[r²SCAN+rVV10] KNa₂PO₄ (P2₁/m, monoclinic): lowest optical vibration at Γ = -34 cm⁻¹, highest vibration at Γ, with the longitudinal shift = 1145 cm⁻¹
[r²SCAN+rVV10 with independent particles and r²SCAN+rVV10's gap, where absorption reaches 1 per μm] SrAs (P-62m, hexagonal) (remark: by direct transitions alone, 1.27 eV above the indirect gap): photon energy at which absorption reaches 1 per μm = 1.58 eV
[DFT-HSE06] ReTc5Sn2As12 (Fmm2): computed band gap = 1.11 eV
[r²SCAN+rVV10] Li3Sr2I7 (C2/m): density = 4.58 g/cm³, energy above competing phases = -3 meV/atom, cohesive energy = 3.24 eV/atom
[DFT-r2SCAN] As₈O₁₁ (P1, triclinic): computed Kane energy of the transition across the least direct gap = 0.49 eV
[r²SCAN+rVV10] AgGaCl₅ (C2, monoclinic): density = 3.52 g/cm³, energy above competing phases = 15 meV/atom, cohesive energy = 2.85 eV/atom, states at Fermi level = 0.11 per eV per atom
[DFT-PBEsol] TlSb(BO₃)₂ (R-3, rhombohedral): computed band gap = 3.05 eV
[r²SCAN+rVV10] Si5B2O13 (P1): net magnetic moment = 0.00 μB/atom
[r²SCAN, harmonic] Cs2TlIrBr6 (Fm-3m), element: Cs: lowest optical phonon at Γ (negative if imaginary) by r2SCAN = 16 cm⁻¹, highest phonon at Γ without the LO shift by r2SCAN = 205 cm⁻¹, lowest phonon among the waves that double the cell (negative if imaginary) by r2SCAN = 18 cm⁻¹, most imaginary phonon (negative, or 0 if there is none) by r2SCAN = 0 cm⁻¹, top of the phonon spectrum by r2SCAN = 218 cm⁻¹, mean phonon frequency by r2SCAN = 86 cm⁻¹
[vdW-DF-cx] TlBiTe₂ (R-3m, rhombohedral): volume = 34.2 Å³/atom
[strained cells' stresses (r²SCAN)] CuBe₂GaS₄ (I-4, tetragonal), temperature: 300, bands: hse06, carriers: holes, doping: 19: longitudinal modulus, as AMSET was given it = 163 GPa
[DFT-HSE06] rock-salt RbCl: computed band gap = 6.35 eV; vs measured: band gap = 8.2 eV (rocksalt, 80 K, direct, Γ15(3/2)-Γ1 interband threshold, optical absorption)
[DFT-r2SCAN] Ho2ScTaO7 (Imma) (remark: 4f moments left out): net magnetic moment = 0.00 μB/atom
[HSE06+D3] AlGeSe (P2/m, monoclinic): computed least direct gap = 1.32 eV, density = 4.16 g/cm³, energy above competing phases = 38 meV/atom
[crystal optics for second-harmonic generation (r²SCAN+rVV10's bands, shifted to HSE06's gap)] LaBiNb₂O₈ (C2, monoclinic), wavelength: 1064: birefringence at 1064 nm = 0.216, shortest phase-matched harmonic = 304 nm
[r²SCAN with independent particles and optB86b-vdW's gap, where absorption reaches 1 per μm] GeTe (Imm2, orthorhombic) (remark: by direct transitions alone, 0.25 eV above the indirect gap): photon energy at which absorption reaches 1 per μm = 0.73 eV